tetragonal K₂SnBr₆ (P4/mnc) was studied in DFT-PBE (remark: doubtful), where its hole mass (harmonic mean over directions) equals 1.397 m_e.
ZrSnO4 (C2) was studied in DFT-PBEsol (remark: doubtful), where its hole mass (harmonic mean over directions) equals 3.346 m_e.
K2LiVS4 (Fddd) (+1% biaxial strain in the (001) plane) was studied in DFT-PBEsol, where its hole mass (harmonic mean over directions) equals 2.065 m_e, its energy relative to the unstrained cell equals 0.314 meV/atom and its mean in-plane stress, positive in tension equals 0.361 GPa.
monoclinic YAlTaNbO₈ (P2) (on the lattice of YScTaNbO8) was studied in mBJ, where its hole mass (harmonic mean over directions) equals 2.432 m_e.
Within DFT-PBEsol, orthorhombic Sn₂ZrTiO₆ (Pmm2) (-3% uniaxial strain along [010]) (remark: doubtful) is found to have a hole mass (harmonic mean over directions) of 0.434 m_e.
Within PBE+D3(BJ), orthorhombic Bi₂Se₃ (Pnma) (remark: doubtful) is found to have a hole mass (harmonic mean over directions) of 0.331 m_e. As measured, Bi2Se3 (R-3m) has a hole mass of 0.12 m_e.
Within PBE+D3, cubic Na₃OBr (Pm3̄m) is found to have a hole mass (harmonic mean over directions) of 1.431 m_e.
rhombohedral Pb₂ZrTiO₆ (R3m) was studied in WC, where its hole mass (harmonic mean over directions) equals 0.621 m_e.
Within PBE+D3, tetragonal AuBr (P4₂/ncm) is found to have a hole mass (harmonic mean over directions) of 0.717 m_e.
ZrSiC2 (P63mc) was studied in DFT-r2SCAN, where its hole mass (harmonic mean over directions) equals 0.291 m_e, its shear modulus (Hill average) equals 50.49 GPa, its Young's modulus (Hill average) equals 137.5 GPa, its elastic constant C11 equals 276.8 GPa and its elastic constant C12 equals 92.09 GPa.
Within TPSS, rhombohedral Ga₄Cl₇ (R3̄m) (at 4 GPa) is found to have a hole mass (harmonic mean over directions) of 1.994 m_e.
monoclinic Si₃Ge₃N₈ (C2) was studied in DFT-r2SCAN (remark: doubtful), where its hole mass (harmonic mean over directions) equals 1.389 m_e.